Calculated properties

Crystal, Case, Method, Remark, Result
elementary step Si2H6_ad → 2 SiH3_ad on Si-terminated Mo3Si(110), -, harmonic transition-state theory on rev-vdW-DF2, this method missed its lab check on barriers; an earlier saddle may be higher, "log10(k_rev/s⁻¹) at 300 °C, per site at unit coverages 4.8; log10 of the reactive sticking probability at 300 °C 0.0"
reaction chd* → cyclo[CH2CHCHCHCHCH]* + H* on Ru(0001) precovered with 9.8 O per nm², "1.02 nm² cell, chd: 1,3-cyclohexadiene", harmonic transition-state theory on RPBE//rev-vdW-DF2, an adsorbed state may be short-lived, "log10(k_rev/s⁻¹) at 300 °C, per site at unit coverages 8.3"
RhF6* + AlI3* → RhF5* + AlFI3* step on the (110) surface of RhAl with mixed Al/Rh termination, -, harmonic transition-state theory on optB88-vdW//rev-vdW-DF2, "the same calculation in rev-vdW-DF2 missed its lab check on barriers; an adsorbate has partly split; no saddle, as the path falls straight to the products; further bonds break past the saddle", "log10(k_rev/s⁻¹) at 300 °C, per site at unit coverages -27.0"
surface reaction SiHOCH(CH3)2(ads) → SiOCH(CH3)2(ads) + H(ads) on C49-TiSi2(021) with Si termination (lattice parameters a < c < b), -, harmonic transition-state theory on optB88-vdW//rev-vdW-DF2, the same calculation in rev-vdW-DF2 missed its lab check on barriers, "log10(k_rev/s⁻¹) at 300 °C, per site at unit coverages 6.5"
scission of RhCl2* into RhCl* and Cl* on Si-terminated MnP-type RhSi(011) (cell axes ordered b < a < c), -, harmonic transition-state theory on r2SCAN+rVV10//rev-vdW-DF2, the same calculation in rev-vdW-DF2 missed its lab check on barriers; no saddle was found on the path, "log10(k_rev/s⁻¹) at 300 °C, per site at unit coverages 8.9"
reaction O2* → 2 O* on Al-terminated RuAl(100) precovered with 16.7 O per nm², 1.07 nm² of surface per periodic cell, harmonic transition-state theory on r2SCAN+rVV10//rev-vdW-DF2, "the same calculation in rev-vdW-DF2 missed its lab check on clean surfaces' barriers; the surface itself rearranges; the layer rearranges into a lower form than its reference; the layer has a lower arrangement that the search missed; the barrier may be too high, as the path starts above the reactants' lowest state; counts from the reactant's rearranged layer; the top may be too high, as its layer is in a higher form than the reactant's; no saddle was found on the path", "log10(k_rev/s⁻¹) at 300 °C, per site at unit coverages -64.1"
surface reaction Mo(NH2)I4(ads) → Mo(HI)(NH)I3(ads) on Mo/N-terminated β-Mo2N(001), -, harmonic transition-state theory on optB88-vdW//rev-vdW-DF2, "the same calculation in rev-vdW-DF2 missed its lab check on barriers; the program warned about an electronic state; only an estimate, as no saddle converged", log10 k_r (s⁻¹) for the reverse reaction at 300 °C 12.6
reaction SiN* → N* + Si* on Si-terminated TaSi2(10-12), -, harmonic transition-state theory on optB88-vdW//rev-vdW-DF2, the same calculation in rev-vdW-DF2 missed its lab check on barriers; the surface itself rearranges, "log10(k_rev/s⁻¹) at 300 °C, per site at unit coverages 6.2"
CF2O* dissociation to CFO* + F* at the (0001) surface of cobalt, -, harmonic transition-state theory on RPBE//rev-vdW-DF2, -, "log10(k_rev/s⁻¹) at 300 °C, per site at unit coverages 1.9; log10 of the reactive sticking probability at 300 °C -9.0"
the reaction Si3H8* → SiH3SiH2* + SiH3* on Co/Si-terminated CoSi(100), -, harmonic transition-state theory on optB88-vdW//rev-vdW-DF2, the same calculation in rev-vdW-DF2 missed its lab check on barriers; it probably has a faster way to split, "log10(k_rev/s⁻¹) at 300 °C, per site at unit coverages 8.3; log10 of the reactive sticking probability at 300 °C 0.0"
Langmuir–Hinshelwood step N2H4* + Cl* → NH2NH* + HCl* on the (111) surface of Rh precovered with 4.0 Cl per nm², 1.01 nm² of surface per periodic cell, harmonic transition-state theory on RPBE//rev-vdW-DF2, an adsorbed state may be short-lived, "log10(k_rev/s⁻¹) at 300 °C, per site at unit coverages 11.3"
elementary step Ta(CH3)2(ads) + H(ads) → Ta(CH3)(ads) + CH4(ads) on the Al-terminated (110) surface of Al3Ta, -, harmonic transition-state theory on optB88-vdW//rev-vdW-DF2, the same calculation in rev-vdW-DF2 missed its lab check on barriers, "log10(k_rev/s⁻¹) at 300 °C, per site at unit coverages 3.6"